Q: What does r²SCAN give for the (100) surface of BaMg2Si2 in I4/mmm (9.2 Å film)?
A: The density of states within about 0.2 eV of the Fermi level is 0.304 states/eV per atom.

Task: estimate the r²SCAN result for a film with its surfaces parallel to the (100) planes of Nb1 Ni8 (approximately 11 Å thick, {110} in cubic notation).
Answer: density of states within about 0.2 eV of the Fermi level 0.872 states/eV per atom, spin polarisation near the Fermi level -68.15 % and largest spin moment on one atom 0.957 μB

Task: estimate the r²SCAN result for the (110) surface of Ti2FeIr in P4/mmm (4.2 Å film) (remark: doubtful).
Answer: density of states within about 0.2 eV of the Fermi level 0.794 states/eV per atom, spin polarisation near the Fermi level -33.09 % and largest spin moment on one atom 2.550 μB

Q: What does BLYP give for the (110) Al1 Mg1 Ni2 surface in #225 (4.1 Å thick)?
A: The density of states within about 0.2 eV of the Fermi level is 0.611 states/eV per atom.

Task: estimate the OFR2 result for the (0001) Rh2 Sc3 surface in #164 (5.5 Å thick).
Answer: density of states within about 0.2 eV of the Fermi level 0.700 states/eV per atom

Task: estimate the LDA result for the (110) Cu1 Mo1 surface in #123 (3.6 Å thick).
Answer: density of states within about 0.2 eV of the Fermi level 0.624 states/eV per atom

Task: estimate the PBEsol result for the (10-10) Hg2 U1 surface in #191 (8.8 Å thick).
Answer: density of states within about 0.2 eV of the Fermi level 2.056 states/eV per atom, spin polarisation near the Fermi level 56.48 % and largest spin moment on one atom 2.690 μB

Task: estimate the vdW-DF2 result for Ga3 Ge2 Y3 Zn1 in #189.
Answer: density of states within about 0.2 eV of the Fermi level 0.367 states/eV per atom